{"formula": "monoclinic ZrO₂", "case": "Ge_Zr-Ge_Zr pair, charge +1, spin 1/2, about Ci symmetry, nucleus: O with 1 Ge at 1.85 Å and 2 Zr at 2.26 to 2.73 Å, with the most spin, mean of 2 alike", "xc": "DFT-HSE06", "¹⁷O isotropic hyperfine coupling constant [MHz]": -92.7, "A_dip(¹⁷O) (A∥ = A_iso + 2A_dip) [MHz]": -78.5, "e²qQ/h for ¹⁷O [MHz]": 7.36, "EFG asymmetry (Vxx − Vyy)/Vzz": 0.41, "net spin within the atom's Voronoi cell [electrons]": 0.487, "s contribution to the site's PAW-sphere spin magnetisation [electrons]": 0.014}
{"formula": "o-HfO₂", "sg": "Pca2₁", "case": "Si_Hf-Oᵢ pair, charge +1, spin 1/2, about C1 symmetry, nucleus: O with 1 O at 1.31 Å and 2 Hf at 2.25 to 2.26 Å, 1.31 Å from the atom with the most spin", "xc": "PBEsol on HSE06 geometries", "remark": "the electron may be partly the host's own", "¹⁷O isotropic hyperfine coupling constant [MHz]": -11.5, "A_dip(¹⁷O) (A∥ = A_iso + 2A_dip) [MHz]": -45.9, "e²qQ/h for ¹⁷O [MHz]": -14.5, "net spin within the atom's Voronoi cell [electrons]": 0.264}